Simulation summary

Crystal  Case  Method  Remark  Result
amorphous InGaZnO₄  Ga atom (bonded to 4 O at 1.83 to 1.86 Å) (the higher in coupling of 2 such), defect-free, quenched sample 1  HSE06 on r²SCAN geometries  such values missed their lab check; a learned potential made the glass  C_Q(⁷¹Ga) 8.6 MHz
amorphous In-Ga oxide (In:Ga = 1:5)  Ga atom (with a share of the trapped electrons; neighbours O at 1.91, 1.92 and 1.93 Å; nearest metal Ga at 2.46 Å; 1.52 Å from the defect) at an O vacancy (charge 0; the missing O was bonded to 3 Ga; nearest metals Ga at 1.5 Å, Ga at 1.6 Å, Ga at 2.2 Å, Ga at 3.5 Å and Ga at 3.9 Å)  r²SCAN  such values missed their lab check; a learned potential made the glass; the sign means little, as η is near 1  C_Q(⁷¹Ga) -24.1 MHz; asymmetry parameter of the nuclear quadrupole interaction 0.96
amorphous mixed oxide of indium, gallium and zinc in the atomic proportions 2:1:1  Ga atom (bonded to 4 O; 3.41 Å from the defect) at an O vacancy holding two H (charge 0; as two H on metals; the missing O was bonded to 1 In, 1 Ga and 2 Zn; nearest metals In at 1.9 Å, Ga at 2.0 Å, Zn at 2.1 Å, Zn at 2.2 Å and Zn at 3.6 Å)  r²SCAN  such values missed their lab check; a learned potential made the glass  C_Q(⁷¹Ga) -19.6 MHz; asymmetry parameter of the nuclear quadrupole interaction 0.56
amorphous InGaO_x (In/Ga = 1/1)  Ga atom (bonded to 5 O; 3.37 Å from the defect) at interstitial H (charge -1; as H on metal; nearest metals In at 1.9 Å, In at 2.3 Å, In at 2.7 Å, In at 3.2 Å and Ga at 3.4 Å)  HSE06 on r²SCAN geometries  such values missed their lab check; a learned potential made the glass; usually not the lowest form at this charge  C_Q(⁷¹Ga) -11.3 MHz
amorphous mixed oxide of indium, gallium and zinc in the atomic proportions 1:4:1  Ga atom (bonded to 5 O at 1.87 to 2.04 Å) (the lower in coupling of 2 such), defect-free, quenched sample 1  r²SCAN with semicore states  such values missed their lab check; a learned potential made the glass  C_Q(⁷¹Ga) -14.5 MHz
amorphous In-Ga oxide (In:Ga = 2:1)  Ga atom (bonded to 5 O at 1.88 to 2.22 Å), defect-free, quenched sample 1  r²SCAN  such values missed their lab check; a learned potential made the glass  C_Q(⁷¹Ga) -22.4 MHz; asymmetry parameter of the nuclear quadrupole interaction 0.71
amorphous Ga2O3  Ga atom (with a share of the trapped electrons; neighbours O at 1.87, 1.87 and 1.88 Å; nearest metal Ga at 2.38 Å; 4.71 Å from the defect) at interstitial H (charge -1; as a hydroxyl; nearest metals Ga at 2.4 Å, Ga at 2.4 Å, Ga at 2.8 Å, Ga at 3.0 Å and Ga at 3.3 Å)  HSE06 on r²SCAN geometries  such values missed their lab check; a learned potential made the glass; metals trap two of the electrons, and in HSE06 such forms are almost never as stable as charge +1; includes a lasting rearrangement of the glass  C_Q(⁷¹Ga) -24.2 MHz; asymmetry parameter of the nuclear quadrupole interaction 0.45
amorphous mixed oxide of indium, gallium and zinc in the atomic proportions 1:3:2  Ga atom (bonded to 5 O; to 4 O without the defect; 2.78 Å from the defect) at an O vacancy (charge +2; the missing O was bonded to 1 In, 1 Ga and 1 Zn; nearest metals Zn at 2.4 Å, In at 2.5 Å, Ga at 2.8 Å, Zn at 3.1 Å and Zn at 3.3 Å)  HSE06 on r²SCAN geometries  such values missed their lab check; a learned potential made the glass  C_Q(⁷¹Ga) 34.4 MHz
amorphous mixed oxide of indium, gallium and zinc in the atomic proportions 2:2:1  Ga atom (bonded to 4 O; 3.74 Å from the defect) at interstitial H (charge -1; as a hydroxyl; nearest metals In at 2.5 Å, Zn at 2.5 Å, In at 2.9 Å, Zn at 3.0 Å and In at 3.2 Å)  r²SCAN  such values missed their lab check; a learned potential made the glass; metals trap two of the electrons, and in HSE06 such forms are almost never as stable as charge +1; includes a lasting rearrangement of the glass; the sign means little, as η is near 1  C_Q(⁷¹Ga) 16.9 MHz; asymmetry parameter of the nuclear quadrupole interaction 0.95
amorphous Ga-Zn oxide (Ga:Zn = 5:1)  Ga atom (bonded to 5 O at 1.87 to 1.94 Å), defect-free, quenched sample 1  r²SCAN  such values missed their lab check; a learned potential made the glass  C_Q(⁷¹Ga) 12.0 MHz; asymmetry parameter of the nuclear quadrupole interaction 0.40
amorphous In-Ga-Zn oxide (In:Ga:Zn = 1:2:1)  Ga atom (bonded to 4 O at 1.80 to 1.85 Å) (the higher in coupling of 2 such), defect-free, quenched sample 3  r²SCAN  such values missed their lab check; a learned potential made the glass  C_Q(⁷¹Ga) -9.9 MHz; asymmetry parameter of the nuclear quadrupole interaction 0.72